Calculations on the gas-phase reaction Ir(allyl)(CO)3 → Ir(CO)3 + allyl with a collision-limit estimate on ωB97M-V//PBE0-D3(BJ) (remark: not checked against measurements) yield a log10 of an upper bound on the high-pressure rate constant in s⁻¹ (200 °C) of -10.1, a log10 of an upper bound on the high-pressure rate constant in s⁻¹ (300 °C) of -4.8 and a log10 of an upper bound on the high-pressure rate constant in s⁻¹ (400 °C) of -1.1.
Calculations on the gas-phase reaction SiCl2(thf) → SiCl2 + THF (thf: tetrahydrofuran) with a collision-limit estimate on r²SCAN-D4//PBE0-D3(BJ) (remark: not checked against measurements) yield a log10 of an upper bound on the high-pressure rate constant in s⁻¹ (200 °C) of 9.8, a log10 of an upper bound on the high-pressure rate constant in s⁻¹ (300 °C) of 11.3 and a log10 of an upper bound on the high-pressure rate constant in s⁻¹ (400 °C) of 12.3.
Calculations on the gas-phase reaction Ti(NMe2)3(OMe) → Ti(NMe2)2(OMe) + NMe2 with a collision-limit estimate on r²SCAN-D4//PBE0-D3(BJ) (remark: not checked against measurements) yield a log10 of an upper bound on the high-pressure rate constant in s⁻¹ (200 °C) of -14.9, a log10 of an upper bound on the high-pressure rate constant in s⁻¹ (300 °C) of -8.8 and a log10 of an upper bound on the high-pressure rate constant in s⁻¹ (400 °C) of -4.6.
With a collision-limit estimate on ωB97M(2)//PBE0-D3(BJ), we obtain for the gas-phase reaction [ZnFCl]2 → 2 ZnFCl (remark: not checked against measurements) a log10 of an upper bound on the high-pressure rate constant in s⁻¹ (200 °C) of 2.8, a log10 of an upper bound on the high-pressure rate constant in s⁻¹ (300 °C) of 5.4 and a log10 of an upper bound on the high-pressure rate constant in s⁻¹ (400 °C) of 7.2.
Calculations on the gas-phase reaction SnMe3(NH2) → SnMe2(NH2) + Me with a collision-limit estimate on CCSD(T)//PBE0-D3(BJ) (remark: not checked against measurements) yield a log10 of an upper bound on the high-pressure rate constant in s⁻¹ (200 °C) of -13.3, a log10 of an upper bound on the high-pressure rate constant in s⁻¹ (300 °C) of -7.8 and a log10 of an upper bound on the high-pressure rate constant in s⁻¹ (400 °C) of -4.0.
With a collision-limit estimate on ωB97M(2)//PBE0-D3(BJ), we obtain for the gas-phase reaction Si(allyl)(NMe2)3 → Si(NMe2)3 + allyl (remark: not checked against measurements) a log10 of an upper bound on the high-pressure rate constant in s⁻¹ (200 °C) of -15.9, a log10 of an upper bound on the high-pressure rate constant in s⁻¹ (300 °C) of -9.7 and a log10 of an upper bound on the high-pressure rate constant in s⁻¹ (400 °C) of -5.2.
With a collision-limit estimate on r²SCAN-D4//PBE0-D3(BJ), we obtain for the gas-phase reaction Fe(CO)4(thf) → Fe(CO)4 + THF (thf: tetrahydrofuran) (remark: not checked against measurements; a ground state's spin is unsure) a log10 of an upper bound on the high-pressure rate constant in s⁻¹ (200 °C) of 10.9 and a log10 of an upper bound on the high-pressure rate constant in s⁻¹ (300 °C) of 12.5.
Calculations on the gas-phase reaction AlBr3(OH2) → AlBr3 + H2O with a collision-limit estimate on r²SCAN-D4//PBE0-D3(BJ) (remark: not checked against measurements) yield a log10 of an upper bound on the high-pressure rate constant in s⁻¹ (200 °C) of 4.9, a log10 of an upper bound on the high-pressure rate constant in s⁻¹ (300 °C) of 6.9 and a log10 of an upper bound on the high-pressure rate constant in s⁻¹ (400 °C) of 8.3.